{"compound": "amorphous C₉₆H₅₄ (a-C:H, [H] = 36 at.%)", "system": "reaction C-C + HBr → C-Br + H-C of one molecule with one C-C bond, at one 1.58 Å bond picked for a low transition state, with the attacked C bonded to 4 C, and the leaving C to 1 H and 2 C at angles of 110° and 125° to the bond, before the molecule comes", "method": "r²SCAN+rVV10", "remark": "the glass is a bond-switching model", "q_Bader(attacked C) [e]": -0.02, "partial charge (Bader) on the leaving C [e]": -0.10}